C22H18CuLu2N2O18 [P-1] by r²SCAN+rVV10 -> elastic stiffness constant C24 1.7 GPa, elastic stiffness constant C25 3.1 GPa, elastic stiffness constant C26 -0.1 GPa, elastic stiffness constant C34 0.3 GPa, elastic stiffness constant C35 7.8 GPa, elastic stiffness constant C36 4.2 GPa
Na₃Np₃GeS₈ [R-3m] by r2SCAN -> average volume per atom 24.4 Å^3/atom
Y₄PtSe₃ [I4/mmm] by r2SCAN (remark: metallic, and in good metals electrons carry most of the heat) -> B/G ratio 1.98, longitudinal wave velocity 4.31 km/s, speed of sound (transverse waves) 2.37 km/s, Debye sound velocity v_D 2.64 km/s, Debye temperature 271 K, lower limit of lattice thermal conductivity 0.60 W/mK
Cs₂MnV₂O₆Br₂ [Cmm2] by r²SCAN+U -> elastic stiffness constant C44 15.9 GPa, elastic stiffness constant C55 2.3 GPa, elastic stiffness constant C66 19.9 GPa
PdIn₆ [P4/mmm] by r2SCAN -> 4d-projected local density of states at the Fermi level per eV per palladium atom 0.22, 5s-projected local density of states at the Fermi level per eV per indium atom 0.11, 5p-projected local density of states at the Fermi level per eV per indium atom 0.35
ZrGaSb [Fdd2] by r2SCAN -> CIE L* 78, CIE 1976 a* coordinate 1, b* value 1, metric chroma C*_ab 2
NiAgZn6 [P4/mmm] by r2SCAN -> σ_abs/V for a small spherical nanoparticle in water at λ = 400–700 nm 14 μm²/μm³, σ_abs/V for a small spherical nanoparticle in water at λ = 700–1350 nm 3.7 μm²/μm³
TiNb₂Zn [P4mm] by r2SCAN -> average QTAIM atomic volume of Ti 12.2 Å^3, average QTAIM atomic volume of Nb 18.4 Å^3, average QTAIM atomic volume of Zn 17.9 Å^3
Yb₂SnNbO₆ [C2/m] by r2SCAN -> Yb 5d orbital occupancy per atom 1.1, mean energy of the filled ytterbium 5d states measured from the Fermi level -5.29 eV, Yb 4f orbital occupancy per atom 13.4, mean energy of the filled ytterbium 4f states measured from the Fermi level -1.08 eV, Sn 5s orbital occupancy per atom 1.6, mean energy of the filled tin 5s states measured from the Fermi level -5.57 eV
Zr5FeSb2 [I4/mcm] by r2SCAN -> N(E_F) with SOC 0.80 per eV per atom
Sr2SiN2 [Cmce] by r2SCAN -> density of states at the Fermi level 0.052 per eV per atom
MgNiTi₂O₆ [R3] by r²SCAN+U -> elastic stiffness constant C11 347 GPa, elastic stiffness constant C12 157 GPa, elastic stiffness constant C13 108 GPa, elastic stiffness constant C33 287 GPa, elastic stiffness constant C44 88.3 GPa, elastic stiffness constant C14 9.6 GPa